DFT results

Within transition-state theory on r²SCAN+rVV10 (no better than guessing on published processes), the initial uptake of pentakis(dimethylamido)tantalum after the inhibitor (dimethylamino)trimethylsilane (100 Pa; a layer with a one-molecule gap in each cell wherever it stays, which leaves SiOCH with none) on bare Cu(111) versus methylated amorphous SiO2 (a model of SiOCH), with 2.8 Si-CH3 and 1.4 OH per nm² (precursor at 10 Pa) (remark: this method missed its lab check on sticking probabilities; first steps on ideal surfaces, not a film's selectivity; one patch of a glass that a learned potential made; the slab may have a lower form; this approach missed its lab check on selectivity; uptake on Cu(111) may be too high) is found to have a log10 of the uptake rate on Cu(111) over that on SiOCH (150 °C) of 0.0, a log10 of the uptake rate on Cu(111) over that on SiOCH (250 °C) of 0.0 and a log10 of the uptake rate on Cu(111) over that on SiOCH (350 °C) of -0.2.